Simulation summary

| Formula | Symmetry | Case | Functional | Remark | Result |
|---|---|---|---|---|---|
| fluorinated (-111)-oriented slab of monoclinic HfO2 with 18.3 × 10¹⁴ fluorine atoms per cm² | - | reaction Hf* + 4 F* + 3 SiBr4(g) → Hf vacancy + HfFBr3(g) + 3 SiFBr3(g) at a top Hf atom (originally bonded to already come out onto the surface, 6.3 Å from its site, and has 6 F), reconstructed surface, 1.31 nm² cell | rev-vdW-DF2//r2SCAN+rVV10 | r2SCAN+rVV10 missed its lab check on which materials etch; the surface has many rebuilt forms, and lower ones may exist; the surface is metastable, as it has a lower form | total reaction energy per atom removed 1.46 eV |
| dissociation of Ru(acac)2* into Ru(CH3C(O)CHC(CH2)O)(acac)* and H* on the Ru(0001) surface | - | acac: acetylacetonate | rev-vdW-DF2 | - | C-H separation at the saddle point for the dissociating bond 1.40 angstrom; modulus of the imaginary harmonic frequency of the transition structure on a rigid slab 730 cm⁻¹; net Bader charge on the adsorbate in the activated complex -1.32 e; ΔE_ZPE‡ for the forward reaction -0.14 eV |
| ionizing electron–RuO(OH) collision in the gas phase that yields the RuO cation, a neutral OH fragment and 2 free electrons | - | - | CCSD(T)//ωB97X-D3(BJ) | not checked against measurements; some of this molecule's thresholds have a large triples correction; a ground state's spin is unsure; spin-contaminated | reaction threshold energy from thermochemistry at 0 K 12.49 eV |
| reactant complex of the gas-phase abstraction Ni(tmeda)Cl2 + H → Ni(CH3N(CH3)CH2CHN(CH3)CH3)Cl2 + H2 | - | doublet; tmeda: tetramethylethylenediamine | r2SCAN-D4//ωB97X-D3(BJ) | not checked against measurements | H_rel (298 K, separated reactants as zero) -138.4 kJ mol⁻¹ |
| gaseous SeBr3 | - | name: selenium tribromide | ωB97M-V//ωB97X-D3(BJ) | - | selenium 4p content of the orbital containing the added electron in the relaxed negative ion 61 %; bromine 4p content of the orbital containing the added electron in the relaxed negative ion 39 %; r_rms of the extra electron's orbital in the relaxed anion 2.1 angstrom |
| SiCl3OCH(CH2N(CH3)2)(CH3) adsorbed on a silicon-terminated NiSi2(111) slab | - | - | rev-vdW-DF2 | - | smallest bond length between N of the adsorbate and Si of the surface 2.12 angstrom; d(C–C) in the adsorbate 1.52 angstrom; longest C-N bond length in the adsorbate 1.49 angstrom; C–O bond length in the adsorbate 1.45 angstrom; O–Si bond length in the adsorbate 1.62 angstrom; longest Si-Cl bond length in the adsorbate 2.05 angstrom |
| monoclinic Hf0.5Zr0.5O2 (P21/c) alloyed with Ge at 6.25% of the metal sites | - | Hf15Zr15Ge2O64 SQS supercell, one configuration, matched to the polar phase's (001) plane at +2% biaxial strain, own lowest-energy orientation | r2SCAN+rVV10 | not checked against measurements | computed energy band gap (counting any defect levels) 4.20 eV |
| zincblende Si0.5Ge0.5 | - | hydrogen at an interstitial site adjacent to a gallium-for-silicon substitution, an ordered alloy, charge 0, Cs symmetry, atom: the defect's H, with 1 Ge and 1 Ga as neighbours | r²SCAN | nearly free or unstable along this axis, and far from harmonic | minimum principal value of the onsite force-constant tensor Φ_ii (all other atoms clamped) 0.19 eV/Å² |
| reaction Cu(acac)2(g) + 4 Al(C2H5)3(g) → CuAl2(s) + 2 Al(C2H5)2(acac)(g) + 8 C2H4(g) + 4 H2(g) | - | acac: acetylacetonate | ωB97M-V with measured sublimation enthalpies and rev-vdW-DF2's formation energy of the solid | this method missed its lab check | heat of reaction at 298 K (ΔH) 1.01 eV |
| MeOH adsorbed on fluorinated α-Al2O3(0001), with 15.3 bridging F per nm² | - | not dissociated, surface concentration 0.73E14 cm-2 | ωB97M-V//r2SCAN+rVV10 | not checked against measurements | adsorption energy E_ads (negative = exothermic) -0.25 eV |
| wurtzite AlN alloyed with Zn and Ta at 16.7% and 8.33% of the cation sites, respectively | - | σ = 0, single SQS configuration, Al36Zn8Ta4N48 | PBEsol | the same calculation in r2SCAN+rVV10 missed its lab check | in-plane optical dielectric constant (perpendicular to c) 5.27; ε_∞,∥ 5.61 |
| wurtzite-type GaN with yttrium substituted on 8.33% of the cation sites | - | σ = 0, single SQS configuration, Ga44Y4N48 | r²SCAN | the same calculation in r2SCAN+rVV10 missed its lab check | in-plane optical dielectric constant (perpendicular to c) 5.58; ε_∞,∥ 5.72 |
| Hf(NEtMe)4 adsorbed on bare cubic TaN(100), distorted | - | not dissociated, surface concentration 0.65E14 cm-2 | r2SCAN+rVV10 | this method missed its lab check; the thin slab distorts; the surface is metastable, as it has a lower form | adsorption energy E_ads (negative = exothermic) -3.95 eV |
| clean (010)-oriented NiSi surface (Pnma convention, b shorter than a and c) | - | N atom (in N2; bonded to N) of reacted N2O (split into N2 (on Ni) and O (on Si)), at a coverage of 0.89/nm² | PBEsol ΔSCF on r2SCAN+rVV10 geometries | not checked against measurements; the thin slab distorts; the surface is metastable, as it has a lower form; other products may be lower | ΔE_B(N 1s) vs. N bonded to N in N2O(g), Φ of the adsorbate-free surface added -4.48 eV |
| Al(C2H5)3/RuAl(100) (Al-terminated, Al precoverage 14.9 nm⁻²) | - | slab cell with a surface area of 1.07 nm² | rev-vdW-DF2 | this method missed its lab check on clean surfaces; an adsorbed state may be short-lived; the layer is metastable | E_ads (negative if bound) -1.22 eV; change in adsorption energy relative to the clean surface (positive = weaker binding) 0.47 eV |
| single Mo adatom on the Co(0001) surface whose outermost layer is one-quarter Si | - | - | transition-state theory on r2SCAN+rVV10 with RPBE's prefactor | not checked against measurements; the added element's arrangement is assumed; only a scale, as the barrier is under 3 kT | hopping rate per path in the easiest direction at 400 °C 2.6e+11 s⁻¹ |
| gas-phase reaction cyclo[C(O)CH2CHCHCHCHCHCH] → cyclo[C(O)CHCHCHCHCHCHCH] + H | - | - | rev-vdW-DF2//PBE0-D3(BJ) | a species has a lower, rearranged form | enthalpy of reaction at 298 K 350.2 kJ mol⁻¹ |
| In-Ga-O in the amorphous phase (In:Ga at. ratio 1:5) | - | O atom (bonded to 2 In and 2 Ga; 3.58 Å from the defect) at an O vacancy holding two H (charge +2; as one H on metal and a hydroxyl; the missing O was bonded to 1 In and 3 Ga; nearest metals Ga at 1.9 Å, Ga at 2.2 Å, Ga at 2.3 Å, In at 2.5 Å and Ga at 3.6 Å) | r²SCAN | such values missed their lab check; a learned potential made the glass | ¹⁷O NMR quadrupolar coupling parameter C_Q -2.61 MHz; quadrupolar asymmetry parameter η_Q 0.23 |
| hydrogen-terminated Si(001)-2×1 surface | - | neutral Pb atom on Si's site, A_cell = 2.36 nm² | r2SCAN+rVV10 | its k-points omit Γ, so the gap may be too wide | highest occupied level of the slab (with Pb in the fourth atomic layer (between the dimer rows), relative to vacuum) -5.01 eV; lowest unoccupied level of the slab (with Pb in the fourth atomic layer (between the dimer rows), relative to vacuum) -3.65 eV; highest occupied level of the slab (with Pb in the fourth atomic layer (under a dimer row), relative to vacuum) -5.01 eV; lowest unoccupied level of the slab (with Pb in the fourth atomic layer (under a dimer row), relative to vacuum) -3.67 eV |
| Ir(C2H4)(a) → Ir(a) + C2H4(a) step on the Ir(111) slab with a pre-existing Zn adlayer of 9.7 atoms per nm² | - | slab cell with a surface area of 1.03 nm² | RPBE//rev-vdW-DF2 | this method puts whole depositions too far uphill | reaction energy relative to isolated adsorbed species, without coadsorbate interactions 1.40 eV |
| Ni3Sn | Pmmn | (110) top surface, current along [001], single crystal with fully diffuse surfaces, with the a axis shorter than b | r2SCAN + a Boltzmann size-effect model | not checked against measurements; its bulk resistivity comes from a calculation that missed its lab check | line resistivity at 295 K (5 nm CD, aspect ratio 1) 29.1 μΩ cm; line resistivity at 295 K (10 nm CD, aspect ratio 1) 18.0 μΩ cm; line resistivity at 295 K (20 nm CD, aspect ratio 1) 12.5 μΩ cm |
| HCl adsorbate on an a-Si2N2O slab (areal densities in nm⁻²: NH2 = 1.7, OH = 3.4, NH = 3.4) | - | not dissociated, surface concentration 0.85E14 cm-2 | r2SCAN+rVV10 | not checked against measurements; one small patch, and a learned potential made the glass; the surface is metastable, as it has a lower form; at best metastable, as a reacted form is lower in r2SCAN+rVV10 | adsorption energy E_ads (negative = exothermic) -0.59 eV |
| gaseous MoCp(NH2)2 | - | name: diamido(cyclopentadienyl)molybdenum | binary-encounter-Bethe (BEB) theory on Hartree-Fock orbitals with an ωB97M-V threshold | not checked against measurements; Hartree-Fock's electronic state may differ from DFT's; a ground state's spin is unsure | maximum of the total ionization cross section σ_ion(E) for electron collisions 21.1 Å²; electron energy at which the ionization cross section peaks 74 eV |
| Si on the Al site at the coincidence interface between Al3Sc(111) and Ti-terminated TiN(111) | - | solute occupying an Al site 3.6 Å from the interface plane, one per 0.87 nm², surface cells matched 1:4, rotated by 0°, TiN strained -3.4% and -3.4% | r²SCAN | not checked against measurements; an idealized interface, with no sites tried inside the TiN | ΔE_seg from a substitutional site in bulk Al3Sc (negative = attractive) -0.09 eV |
| Ni | Fm-3m | Zn on Ni's site | PBEsol | - | site-projected magnetic moment at the solute, μ_solute 0.0 μB; total magnetization change on defect formation -1.8 μB |
| am-InGaZnO4 | - | Zn atom (neighbours O at 1.90, 1.96, 2.02 and 2.14 Å; nearest metal In at 2.82 Å; 1.96 Å from the defect) at an O vacancy (charge +2; the missing O was bonded to 1 In and 3 Zn; nearest metals Zn at 2.0 Å, In at 2.2 Å, Zn at 2.4 Å, Zn at 2.7 Å and Zn at 3.3 Å) | r2SCAN ΔSCF | not checked against measurements; a learned potential made the glass; includes a lasting rearrangement of the glass; without the cell's charged background, about 0.2 eV higher per unit of positive charge | Zn 2p XPS binding energy shift vs. the mean over Zn atoms in the defect-free film 0.35 eV |
| Pca2_1 ZrO2:Al with 6.25% Al on the cation sublattice and 1.56% compensating plus 3.12% uncompensated V_O on the O sublattice | - | stress-free, one Zr30Al2O61 SQS, homogeneous ferroelectric reversal, oxygen shifting across the cation planes via the Pbcm phase | r2SCAN+rVV10 | - | volume per cation site at the transition state 32.52 Å^3; computed energy band gap (at the transition state) 1.30 eV |
| Al–Cp bond cleavage in CpAl(CH3CH(CH2)CH3)2* yielding Al(CH3CH(CH2)CH3)2* and surface-bound Cp on the Al/Co termination of CoAl(110) | - | - | RPBE//rev-vdW-DF2 | the barrier may be too low, as DFT didn't follow the whole path | E_a from the adsorbed reactant 0.07 eV; E_a,app (from the gas-phase reactant) -0.32 eV |
| the Σ57 (558)[1-10] symmetric tilt grain boundary in bcc Nb | - | - | RPBE | the same calculation in r2SCAN missed its lab check; may depend on the cell's size | grain boundary energy 0.783 J/m² |
| amorphous SiCN:H dielectric whose H atomic fraction is 39% (represented by Si36N22C28H54) | - | reaction Si-C + H2S → Si-SH + H-C of one molecule with one Si-C bond, at one 1.89 Å bond picked for a low transition state and for a low product, with the attacked Si bonded to 1 H, 1 N and 2 C, and the leaving C to 1 H and 3 Si at angles of 90°, 110° and 146° to the bond, with the molecule beside it, before it reacts | r2SCAN+rVV10 | the glass is a bond-switching model | internuclear distance r between the attacked silicon and the leaving carbon 1.89 angstrom; d(Si–S) between the attacked atom and the S from the molecule 4.94 angstrom; separation of the migrating hydrogen from the molecule-derived sulfur 1.35 angstrom; C(leaving)–H(transferred) distance 5.46 angstrom |
| dissociation of isolated TeO⁻ to the Te⁻ + O limit | - | - | ωB97M-V//ωB97X-D3(BJ) | not checked against measurements | energy change on dissociation at 0 K 3.40 eV |
| N2O on the 2×1 Si(100) surface, each dimer half OH- and half H-terminated, with the OH ends all on one side of the row | - | coverage 0.85 per nm², reacted: split into N2 (unbound) and O (on Si), 1 N-O bond opened | rev-vdW-DF2//r2SCAN+rVV10 | not checked against measurements; other products may be lower | adsorption energy with surface reaction, referenced to the gas-phase molecule (exothermic negative) -4.60 eV |